First-principles data

Task: estimate the HSE06 (partly with r2SCAN force constants) + T-matrix result for P at an interstitial site (P_i) in zinc-blende GaAs in F-43m, No. 216 (charge +1) (remark: not checked against measurements; the defect's scattering is probably a little low; a charged defect's resonance can depend on the cell's size; from a small supercell, whose images affect the defect strongly).
Answer: lowest resonant phonon-scattering frequency (sharp or broad, from the scattering phase shifts) 1.4 THz

Q: What does HSE06 (partly with r2SCAN force constants) + T-matrix give for Mg on B's site in zinc-blende BP in F-43m (charge -1) (remark: not checked against measurements)?
A: The lowest resonant phonon-scattering frequency (sharp or broad, from the scattering phase shifts) is 4.3 THz.

Task: estimate the r2SCAN + T-matrix result for Gd on C's site in C in Fd-3m (charge -1) (remark: not checked against measurements).
Answer: lowest resonant phonon-scattering frequency (sharp or broad, from the scattering phase shifts) 3.4 THz

Task: estimate the r2SCAN + T-matrix result for a Sb dopant on a B site (Sb_B) in cubic BN (charge +1, 1 unpaired electron) (remark: not checked against measurements; the defect's scattering is probably a little low; a charged defect's resonance can depend on the cell's size; leaves out scattering by the defect's spin or reorientation).
Answer: lowest resonant phonon-scattering frequency (sharp or broad, from the scattering phase shifts) 5.2 THz

Q: What does PBEsol (partly with r2SCAN force constants) + T-matrix give for a Si dopant on an O site (Si_O) in beta-Ga2O3 in C2/m, No. 12 (threefold (two tetrahedral Ga neighbors) O site, neutral, Si relaxed off the site) (remark: not checked against measurements)?
A: The lowest resonant phonon-scattering frequency (sharp or broad, from the scattering phase shifts) is 2.6 THz.

Task: estimate the PBEsol (partly with r2SCAN force constants) + T-matrix result for interstitial H in MgO in Fm-3m (charge -1) (remark: not checked against measurements; the defect's scattering is probably a little low; a charged defect's resonance can depend on the cell's size).
Answer: lowest resonant phonon-scattering frequency (sharp or broad, from the scattering phase shifts) 6.4 THz

Q: What does PBEsol (partly with r2SCAN force constants) + T-matrix give for W on Al's site in zinc-blende AlP in F-43m (charge +1, 2 unpaired electrons) (remark: not checked against measurements; the defect's scattering is probably a little low; a charged defect's resonance can depend on the cell's size; leaves out scattering by the defect's spin or reorientation)?
A: The lowest resonant phonon-scattering frequency (sharp or broad, from the scattering phase shifts) is 2.2 THz.

Q: What does PBEsol (partly with r2SCAN force constants) + T-matrix give for Y on C's site in 4H-SiC in P63mc (4H polytype, quasi-cubic (k) C site, charge +2, 1 unpaired electron, Y relaxed off the site) (remark: not checked against measurements; the defect's scattering is probably a little low; a charged defect's resonance can depend on the cell's size; leaves out scattering by the defect's spin or reorientation; from a small supercell, whose images affect the defect strongly)?
A: The lowest resonant phonon-scattering frequency (sharp or broad, from the scattering phase shifts) is 2.6 THz.

Q: What does r2SCAN + T-matrix give for a Ca dopant on a Sn site (Ca_Sn) in rutile SnO2 in P42/mnm, No. 136 (charge -2) (remark: not checked against measurements; the defect's scattering is probably a little low; a charged defect's resonance can depend on the cell's size)?
A: The lowest resonant phonon-scattering frequency (sharp or broad, from the scattering phase shifts) is 6.3 THz.

Task: estimate the HSE06 (partly with r2SCAN force constants) + T-matrix result for a W dopant on an In site (W_In) in bixbyite In2O3 (C2-symmetric In site, charge +3) (remark: not checked against measurements; the defect's scattering is probably a little low; a charged defect's resonance can depend on the cell's size).
Answer: lowest resonant phonon-scattering frequency (sharp or broad, from the scattering phase shifts) 2.5 THz

Task: estimate the PBEsol (partly with r2SCAN force constants) + T-matrix result for La on Zn's site in wurtzite ZnO in P63mc (charge +1) (remark: not checked against measurements; the defect's scattering is probably a little low; a charged defect's resonance can depend on the cell's size).
Answer: lowest resonant phonon-scattering frequency (sharp or broad, from the scattering phase shifts) 1.5 THz

Task: estimate the HSE06 (partly with r2SCAN force constants) + T-matrix result for a F dopant on an O site (F_O) in rutile GeO2 in P42/mnm, No. 136 (charge +1) (remark: not checked against measurements; the defect's scattering is probably a little low; a charged defect's resonance can depend on the cell's size).
Answer: lowest resonant phonon-scattering frequency (sharp or broad, from the scattering phase shifts) 8.7 THz

Q: What does HSE06 (partly with r2SCAN force constants) + T-matrix give for P on O's site in α-Al2O3 in R-3c (charge +5, P relaxed off the site, like an interstitial beside a vacancy) (remark: not checked against measurements; the defect's scattering is probably a little low; a charged defect's resonance can depend on the cell's size)?
A: The lowest resonant phonon-scattering frequency (sharp or broad, from the scattering phase shifts) is 3.8 THz.

Task: estimate the PBEsol (partly with r2SCAN force constants) + T-matrix result for an As dopant on an O site (As_O) in rhombohedral GaInZnO4 in R3m, No. 160 (ordered model, (1 Ga + 3 Zn)-coordinated O site, charge -1) (remark: not checked against measurements; the defect's scattering is probably a little low; a charged defect's resonance can depend on the cell's size; the change in the bonds probably reaches beyond the atoms calculated; the real, disordered material conducts heat much less well).
Answer: lowest resonant phonon-scattering frequency (sharp or broad, from the scattering phase shifts) 1.9 THz

Task: estimate the PBEsol (partly with r2SCAN force constants) + T-matrix result for Pt at an interstitial site (Pt_i) in zinc-blende InP in F-43m, No. 216 (neutral) (remark: not checked against measurements; from a small supercell, whose images affect the defect strongly; rough, as an atom is too loosely held to be harmonic).
Answer: lowest resonant phonon-scattering frequency (sharp or broad, from the scattering phase shifts) 0.62 THz

Task: estimate the PBEsol (partly with r2SCAN force constants) + T-matrix result for a W dopant on an In site (W_In) in hexagonal InN (charge +3) (remark: not checked against measurements; the defect's scattering is probably a little low; a charged defect's resonance can depend on the cell's size; from a small supercell, whose images affect the defect strongly; the host's gap nearly or wholly closes in this functional).
Answer: lowest resonant phonon-scattering frequency (sharp or broad, from the scattering phase shifts) 4.8 THz

Q: What does PBEsol (partly with r2SCAN force constants) + T-matrix give for a S dopant on a Sb site (S_Sb) in zinc-blende AlSb (charge +1) (remark: not checked against measurements; the defect's scattering is probably a little low; a charged defect's resonance can depend on the cell's size)?
A: The lowest resonant phonon-scattering frequency (sharp or broad, from the scattering phase shifts) is 2.8 THz.

Task: estimate the PBEsol (partly with r2SCAN force constants) + T-matrix result for Sb on Zn's site in zinc-blende ZnSe in F-43m (charge +1) (remark: not checked against measurements; the defect's scattering is probably a little low; a charged defect's resonance can depend on the cell's size; from a small supercell, whose images affect the defect strongly).
Answer: lowest resonant phonon-scattering frequency (sharp or broad, from the scattering phase shifts) 1.1 THz

Q: What does PBEsol (partly with r2SCAN force constants) + T-matrix give for a C dopant on an Al site (C_Al) in wurtzite AlN in P63mc, No. 186 (charge -1, C relaxed off the site) (remark: not checked against measurements; the defect's scattering is probably a little low; a charged defect's resonance can depend on the cell's size)?
A: The lowest resonant phonon-scattering frequency (sharp or broad, from the scattering phase shifts) is 6.0 THz.

Task: estimate the PBEsol (partly with r2SCAN force constants) + T-matrix result for interstitial Fe in cubic BAs in F-43m (charge +1, 3 unpaired electrons) (remark: not checked against measurements; leaves out scattering by the defect's spin or reorientation; rough, as its electronic state depends on the k-points; sensitive to a small gap between the defect's levels).
Answer: lowest resonant phonon-scattering frequency (sharp or broad, from the scattering phase shifts) 3.8 THz

Task: estimate the r2SCAN + T-matrix result for a Ti dopant on an In site (Ti_In) in zinc-blende InAs (charge +1) (remark: not checked against measurements; the defect's scattering is probably a little low; a charged defect's resonance can depend on the cell's size; the host's gap nearly or wholly closes in this functional).
Answer: lowest resonant phonon-scattering frequency (sharp or broad, from the scattering phase shifts) 2.4 THz

Task: estimate the r2SCAN + T-matrix result for a Sb dopant on a Si site (Sb_Si) in β-Si3N4 (charge -1, Sb relaxed off the site, like an interstitial beside a vacancy) (remark: not checked against measurements; the defect's scattering is probably a little low; a charged defect's resonance can depend on the cell's size; this method makes the pure crystal's conductivity far too high).
Answer: lowest resonant phonon-scattering frequency (sharp or broad, from the scattering phase shifts) 3.3 THz

Task: estimate the PBEsol (partly with r2SCAN force constants) + T-matrix result for P at an interstitial site (P_i) in m-HfO2 (charge +3) (remark: not checked against measurements; the defect's scattering is probably a little low; a charged defect's resonance can depend on the cell's size; the host's anharmonic force constants fit less well than usual).
Answer: lowest resonant phonon-scattering frequency (sharp or broad, from the scattering phase shifts) 4.5 THz

Task: estimate the PBEsol (partly with r2SCAN force constants) + T-matrix result for Co on Si's site in zinc-blende GeSi in F-43m (ordered model, neutral, 1 unpaired electron) (remark: not checked against measurements; leaves out scattering by the defect's spin or reorientation; rough, as its electronic state depends on the k-points; the real, disordered material conducts heat much less well).
Answer: lowest resonant phonon-scattering frequency (sharp or broad, from the scattering phase shifts) 1.7 THz